Calculated properties

DFT (r2SCAN) gives a neutral interstitial O atom (O_i) in La2Pd4InGe3 (P-4m2) (calculated in a cell of 30 atoms) a density of states within about 0.4 eV of the Fermi level of 0.477 states/eV per atom.
r2SCAN+rVV10 predicts that a neutral Co-on-Fe antisite (Co_Fe) (site 1 of 2) in ZrFeCo2 (C2/m) (calculated in a cell of 36 atoms) has a density of states within about 0.4 eV of the Fermi level of 0.894 states/eV per atom, a spin polarisation near the Fermi level of -39.87 %, a net spin moment of the cell of 40.17 μB and a largest spin moment on one atom of 2.799 μB.
TM predicts that a neutral Sn-on-Mg antisite (Sn_Mg) (next to 7 Mg and 5 Sn) in Mg4Sn3 (Immm) (calculated in a cell of 35 atoms) has a density of states within about 0.4 eV of the Fermi level of 0.428 states/eV per atom.
vdW-DF-C09 gives Hf3Pd4Ge2Si2 (C2/m) a density of states within about 0.4 eV of the Fermi level of 0.330 states/eV per atom.
DFT (r2SCAN) predicts that B substituting for C (B_C) (6-fold site) in Al8C3N4 (R-3m) (dopant: B, 16.7%) has a density of states within about 0.4 eV of the Fermi level of 0.103 states/eV per atom.
DFT (PBEsol) predicts that Mn substituting for Si in Mn5Si3-type Zr5Si3 (P63/mcm) (1 in 12) has a density of states within about 0.4 eV of the Fermi level of 0.662 states/eV per atom, a spin polarisation near the Fermi level of 0.27 %, a net spin moment of the cell of 1.412 μB and a largest spin moment on one atom of 1.759 μB.
HISS gives a neutral Zn vacancy (V_Zn) (next to 3 Pd and 9 Zn) in PdZn5 (P-62m) (calculated in a cell of 36 atoms) a density of states within about 0.4 eV of the Fermi level of 0.230 states/eV per atom.
HISS gives Br substituting for O (Br_O) (4-fold site) in Ti4O5 (I4/m) (1 out of 20) (remark: doubtful: the cell isn't fully relaxed) a density of states within about 0.4 eV of the Fermi level of 0.184 states/eV per atom.
DFT (PBEsol) predicts that In substituting for Al (In_Al) (3-fold site) in Ba3Al5 (P63/mmc) (1 out of 20) has a density of states within about 0.4 eV of the Fermi level of 0.497 states/eV per atom.
r2SCAN+rVV10 predicts that Se substituting for Te (3-fold site) in Sn2Te3 (R-3m) (1 in 21) has a density of states within about 0.4 eV of the Fermi level of 0.438 states/eV per atom.
r2SCAN+D3(BJ)-ATM predicts that Ba substituting for La (Ba_La) in LaYbS3 (Cmcm) (1 out of 6) has a density of states within about 0.4 eV of the Fermi level of 2.398 states/eV per atom.
r2SCAN+SOC predicts that Cd substituting for Cu (Cd_Cu) (next to 6 Hf and 3 Zn) in HfCuZn (P31m) (1 out of 9) has a density of states within about 0.4 eV of the Fermi level of 0.538 states/eV per atom.